{"formula": "ScInN2", "sg": "C2/m", "case": "neutral Sc vacancy (site 2 of 2), 24-atom cell", "xc": "DFT (PBE)", "remark": "doubtful: the moment doesn't fit the electron count, so bands are partly filled on this k-mesh", "net spin moment of the cell [μB]": 0.762, "largest spin moment on one atom [μB]": 0.105}
{"formula": "YSc2N3", "sg": "I4/mmm", "case": "C substituting for N (next to 5 Sc and 1 Y), 1 in 15", "xc": "DFT (PBEsol)", "remark": "doubtful", "net spin moment of the cell [μB]": 0.480, "largest spin moment on one atom [μB]": 0.096}
{"formula": "TiSiC₂", "sg": "No. 8", "case": "As_C defect (site 3 of 10), 1 of 20 replaced", "xc": "r2SCAN+D3(BJ)", "net spin moment of the cell [μB]": 1, "largest spin moment on one atom [μB]": 0.110}
{"formula": "Li₂ClBr", "sg": "No. 166", "case": "Va_Li⁰ defect, supercell of 28 atoms", "xc": "HSE06+D3(BJ)", "remark": "doubtful", "net spin moment of the cell [μB]": 0.000, "largest spin moment on one atom [μB]": 0.000}
{"formula": "GeSb₂S₂Te₂", "sg": "No. 160", "case": "Va_Sb⁰ defect (next to 6 Te), supercell of 28 atoms", "xc": "rVV10", "remark": "doubtful", "net spin moment of the cell [μB]": 0.300, "largest spin moment on one atom [μB]": 0.040}
{"formula": "Sn3GeO8", "sg": "Cmmm", "case": "neutral Sn vacancy (site 1 of 2), 24-atom cell", "xc": "vdW-DF-C09", "net spin moment of the cell [μB]": 3.982, "largest spin moment on one atom [μB]": 0.711}
{"formula": "magnesium cobalt sulfide (MgCo₂S₄)", "sg": "No. 227", "case": "Coᵢ⁰ defect, supercell of 28 atoms", "xc": "DFT (PBEsol)", "remark": "doubtful: the moment doesn't fit the electron count, so bands are partly filled on this k-mesh", "net spin moment of the cell [μB]": 0.877, "largest spin moment on one atom [μB]": 0.454}
{"formula": "NaCrSe2", "sg": "R-3m", "case": "I substituting for Se, 1 in 14", "xc": "DFT-LDA", "net spin moment of the cell [μB]": 22, "largest spin moment on one atom [μB]": 3.553}
{"formula": "MnCuO₂", "sg": "No. 2", "case": "Li_Cu defect, 1 of 8 replaced", "xc": "DFT (r2SCAN)", "net spin moment of the cell [μB]": 0.000, "largest spin moment on one atom [μB]": 3.673}
{"formula": "cubic SrF2", "sg": "Fm-3m", "case": "In substituting for Sr, 1 in 8", "xc": "DFT (PBEsol)", "net spin moment of the cell [μB]": 1, "largest spin moment on one atom [μB]": 0.433}
{"formula": "tetragonal scheelite BiVO4", "sg": "I41/a", "case": "neutral Bi vacancy, 24-atom cell", "xc": "DFT (r2SCAN)", "net spin moment of the cell [μB]": 1, "largest spin moment on one atom [μB]": 0.505}
{"formula": "Ga4TeSSe2", "sg": "P3m1", "case": "Br substituting for S, 1 in 4", "xc": "PBE+D3(BJ)", "remark": "doubtful", "net spin moment of the cell [μB]": 0.115, "largest spin moment on one atom [μB]": 0.006}
{"formula": "GaAl2PAs2", "sg": "Imm2", "case": "neutral Ga vacancy, 30-atom cell", "xc": "DFT (PBE)", "remark": "doubtful: the moment doesn't fit the electron count, so bands are partly filled on this k-mesh", "net spin moment of the cell [μB]": 1.365, "largest spin moment on one atom [μB]": 0.182}
{"formula": "Ti₂ZrHfO₈", "sg": "No. 44", "case": "Sb_Ti defect (site 1 of 2), 1 of 6 replaced", "xc": "r2SCAN+rVV10", "remark": "doubtful", "net spin moment of the cell [μB]": 0.333, "largest spin moment on one atom [μB]": 0.090}
{"formula": "GeBrI", "sg": "No. 156", "case": "Va_Br⁰ defect, supercell of 27 atoms", "xc": "DFT (r2SCAN)", "net spin moment of the cell [μB]": 1, "largest spin moment on one atom [μB]": 0.106}
{"formula": "Al₂PAs", "sg": "No. 160", "case": "Cd_Al defect (next to 4 As), 1 of 16 replaced", "xc": "DFT (PBE)", "remark": "doubtful: the moment doesn't fit the electron count, so bands are partly filled on this k-mesh", "net spin moment of the cell [μB]": 0.556, "largest spin moment on one atom [μB]": 0.067}
{"formula": "Li2CdSnS4", "sg": "Pmn21", "case": "As substituting for S (site 2 of 3), 1 in 16", "xc": "DFT (PBE)", "net spin moment of the cell [μB]": 1, "largest spin moment on one atom [μB]": 0.290}
{"formula": "rock-salt lead selenide", "sg": "No. 225", "case": "Va_Se⁰ defect, supercell of 32 atoms", "xc": "HSEsol", "net spin moment of the cell [μB]": 0.000, "largest spin moment on one atom [μB]": 0.000}
{"formula": "MgZn3O4", "sg": "P3m1", "case": "neutral Zn vacancy (site 1 of 3), 32-atom cell", "xc": "DFT (PBE)", "remark": "doubtful: the moment doesn't fit the electron count, so bands are partly filled on this k-mesh", "net spin moment of the cell [μB]": 1.75, "largest spin moment on one atom [μB]": 0.359}
{"formula": "Y2TaNbO8", "sg": "C2", "case": "neutral Nb-on-Y antisite (site 2 of 2), 24-atom cell", "xc": "DFT (r2SCAN)", "net spin moment of the cell [μB]": 1.999, "largest spin moment on one atom [μB]": 1.442}
{"formula": "Al6As3SbP2", "sg": "Cm", "case": "neutral Al vacancy (site 1 of 4), 36-atom cell", "xc": "DFT (PBE)", "remark": "doubtful", "net spin moment of the cell [μB]": 0.330, "largest spin moment on one atom [μB]": 0.130}
{"formula": "ZrHf₃O₈", "sg": "No. 25", "case": "N_O defect (site 2 of 6), with 3.12% nitrogen", "xc": "vdW-DF", "net spin moment of the cell [μB]": 1, "largest spin moment on one atom [μB]": 0.608}
{"formula": "AlGa₃N₄", "sg": "No. 156", "case": "Va_N⁰ defect (site 2 of 4), supercell of 32 atoms", "xc": "DFT (PBEsol)", "remark": "doubtful", "net spin moment of the cell [μB]": 0.188, "largest spin moment on one atom [μB]": 0.009}
{"formula": "MgNaBO₃", "sg": "No. 15", "case": "Ge_B defect, with 25% germanium", "xc": "DFT (r2SCAN)", "net spin moment of the cell [μB]": 1.003, "largest spin moment on one atom [μB]": 0.261}
{"formula": "Cd2Mg2S3Se", "sg": "Pmm2", "case": "Bi substituting for Mg (next to 4 S), 25% Bi", "xc": "DFT-LDA", "remark": "doubtful", "net spin moment of the cell [μB]": 0.278, "largest spin moment on one atom [μB]": 0.086}
{"formula": "Sn₄SiGeN₈", "sg": "No. 6", "case": "Al_Sn defect (site 3 of 4), with 12.5% aluminum", "xc": "DFT (PBEsol)", "remark": "doubtful", "net spin moment of the cell [μB]": 0.174, "largest spin moment on one atom [μB]": 0.033}
{"formula": "K2TaNbO6", "sg": "P4/mmm", "case": "Ru substituting for Nb, 1 in 4", "xc": "DFT (PBE)", "net spin moment of the cell [μB]": 3}
{"formula": "β-Y2Si2O7", "sg": "C2/m", "case": "Ga substituting for Si, 16.7% Ga", "xc": "DFT (PBE)", "net spin moment of the cell [μB]": 1, "largest spin moment on one atom [μB]": 0.296}
{"formula": "B₃Al₃P₅As", "sg": "No. 25", "case": "Va_P⁰ defect (site 2 of 3), supercell of 24 atoms", "xc": "DFT (r2SCAN)", "net spin moment of the cell [μB]": 1, "largest spin moment on one atom [μB]": 0.166}
{"formula": "strontium cerate (SrCeO₃)", "sg": "No. 156", "case": "Va_Sr⁰ defect, biaxially strained by -1.5% in the (0001) plane (ordered-cell indices), supercell of 45 atoms", "xc": "DFT (r2SCAN)", "net spin moment of the cell [μB]": 2, "largest spin moment on one atom [μB]": 0.492}
{"formula": "Sc2InGaO6", "sg": "R3", "case": "Pb substituting for Ga, 1 in 4", "xc": "DFT-LDA", "net spin moment of the cell [μB]": 1, "largest spin moment on one atom [μB]": 0.394}
{"formula": "Zn₂Cd₄S₃Se₃", "sg": "No. 156", "case": "Br_S defect (next to 1 Cd and 3 Zn), 1 of 9 replaced", "xc": "DFT (PBEsol)", "remark": "doubtful: the moment doesn't fit the electron count, so bands are partly filled on this k-mesh", "net spin moment of the cell [μB]": 0.533, "largest spin moment on one atom [μB]": 0.026}